{"compound": "amorphous Ga-Zn oxide (Ga:Zn = 5:1)", "system": "Ga atom (bonded to 5 O; 2.73 Å from the defect) at interstitial H (charge -1; as H on metal; nearest metals Ga at 1.6 Å, Ga at 2.7 Å, Ga at 3.2 Å, Ga at 3.2 Å and Zn at 3.4 Å)", "method": "r2SCAN", "remark": "not checked against measurements; a learned potential made the glass; usually not the lowest form at this charge; includes a lasting rearrangement of the glass; without the cell's charged background, about 0.2 eV higher per unit of positive charge; with the core hole its sign may differ", "Ga 1s BE shift (initial state only) vs. mean Ga BE of the defect-free film [eV]": -0.24, "initial-state ΔBE(Ga 1s) vs. the same atom without the defect [eV]": 0.01}
{"compound": "gaseous In(NHMe)", "system": "name: (methylamido)indium", "method": "binary-encounter-Bethe (BEB) theory on G0W0 levels//ωB97X-D3(BJ)", "remark": "not checked against measurements", "ionization rate constant K_iz for Maxwellian electrons at T_e = 2 eV [m³/s]": 7.4e-16, "ionization rate constant K_iz for Maxwellian electrons at T_e = 3 eV [m³/s]": 4.2e-15, "ionization rate constant K_iz for Maxwellian electrons at T_e = 5 eV [m³/s]": 2.1e-14, "ionization rate constant K_iz for Maxwellian electrons at T_e = 10 eV [m³/s]": 8.7e-14}
{"compound": "Ge(111), with one H on each top Ge atom", "system": "etch step (*Ge)GeBr3 + H(g) → *Ge• + GeHBr3(g) (H• breaking the last Ge-Ge back bond), 1.25 nm² cell", "method": "HSE06-D3(BJ)//r2SCAN+rVV10", "remark": "not checked against measurements", "net reaction energy including product desorption, relative to the separated reactants [eV]": -0.22, "reaction energy before product desorption, relative to the separated reactants [eV]": -0.84, "E_des of the gaseous product [eV]": 0.62}
{"compound": "rock-salt TaC", "space_group": "Fm-3m", "system": "nickel substitutional on tantalum (Ni_Ta)", "method": "PBEsol", "remark": "not checked against measurements", "ΔE_f at a hydrostatic volume change ΔV/V_0 = -1.5% [meV]": -28, "ΔE_f at a hydrostatic volume change ΔV/V_0 = +1.5% [meV]": 14, "E_f(ε) − E_f(0) for biaxial strain ε = +2% in the (001) plane [meV]": -71, "strain-induced shift in formation energy, uniaxial stress along [100], ε = -1% [meV]": -31, "strain-induced shift in formation energy, uniaxial stress along [100], ε = +1% [meV]": -9}
{"compound": "Ge-O bond breaking by HCl(aq) in GeO modeled as a Ge(OH)-OGeOH cluster", "system": "3 more waters included explicitly, 1 mol dm⁻³ etchant with its components already associated, proceeds associatively", "method": "ωB97M-V/C-PCM//B3LYP-D4", "remark": "this method missed its lab check", "activation free energy at 25 °C (largest rise from the reactants or any earlier minimum) [kJ mol⁻¹]": 24.3, "base-10 logarithm of the per-bond Eyring rate in s⁻¹ at 25 °C and a pre-associated etchant concentration of 1 mol L⁻¹": 8.5}
{"compound": "the gas-phase reaction MoO2(acac)2 + C6H5OH → MoO(OC6H5)(acac)2(OH)", "system": "second reactant: a molecular model of a phenolic hydroxyl; surface modeled: an oxidised carbon mask, or a resist; acac: acetylacetonate", "method": "PBE0-D3(BJ)//ωB97X-D3(BJ)", "remark": "not checked against measurements", "enthalpy of activation at 298 K (singlet pathway, from separated reactants) [kJ mol⁻¹]": 85.2}
{"compound": "zinc-blende GaAs", "system": "oxygen–silicon defect pair (O_As–Si_Ga), global-minimum configuration found for each charge state", "method": "r2SCAN", "relaxation volume for q = +2, E_F at the VBM [Å^3]": -1.7, "trace of the relaxation volume tensor for q = +2, E_F at the CBM [Å^3]": 33.8, "lowest (most negative or least positive) strain derivative of the formation energy among defect orientations, (001) biaxial tension, charge state +2, Fermi level at the valence band maximum [meV/%]": -23, "(dE_f/dε_∥)_max over orientations, (001) biaxial strain, tension positive, q = +2, E_F = E_VBM [meV/%]": 73, "strain derivative of the defect formation energy for uniaxial stress along [110] (tensile strain positive), charge state +2, E_F at the VBM, minimum over defect orientations [meV/%]": -23, "formation energy change per unit tensile strain under [110] uniaxial stress, highest value over orientations, q = +2, E_F at the valence band maximum [meV/%]": 84}
{"compound": "m-ZrO2", "system": "carbon–carbon defect pair (C_O–C_O), charge +1, spin 1/2, on the O site with 3 Zr at a mean 2.09 Å and the O site with 3 Zr at a mean 2.09 Å, about C1 symmetry, nucleus: O with 4 Zr at 2.16 to 2.28 Å, 2.97 Å from the atom with the most spin", "method": "HSE06", "a_iso(¹⁷O) [MHz]": -4.35, "anisotropic ¹⁷O hyperfine coupling constant b (A∥ = a + 2b) [MHz]": -3.10, "electric quadrupole interaction constant eQV_zz/h of O-17 [MHz]": 0.52, "asymmetry parameter of the electric-field-gradient (EFG) tensor": 0.29, "local spin population from Voronoi analysis [electrons]": 0.023, "spin-up minus spin-down s occupation in the atom's PAW sphere [electrons]": 0.001}